{"formula": "Ge3SiSn2", "sg": "Imm2", "case": "+1% biaxial strain in the (001) plane, other dimensions held", "xc": "rSCAN", "density of states within about 0.2 eV of the Fermi energy [states/eV per atom]": 0.030}
{"formula": "FeMnSeTe", "sg": "Pmm2", "xc": "r²SCAN+rVV10", "density of states within about 0.2 eV of the Fermi energy [states/eV per atom]": 0.546, "average electron speed at the Fermi level [10⁵ m/s]": 3.490, "spin polarisation of the electronic states near the Fermi level [%]": 2.63, "highest spin moment of any atom [Bohr magnetons]": 2.866}
{"formula": "WC", "sg": "R3m", "case": "-1.2% biaxial strain in the (0001) plane", "xc": "vdW-DF-C09", "density of states within about 0.2 eV of the Fermi energy [states/eV per atom]": 0.396, "average electron speed at the Fermi level [10⁵ m/s]": 4.568, "strain energy [meV atom⁻¹]": 6.468, "mean in-plane stress (negative in compression) [GPa]": -8.728}
{"formula": "O3ScTi", "sg": "R3m", "xc": "PBEsol", "density of states within about 0.2 eV of the Fermi energy [states/eV per atom]": 0.453}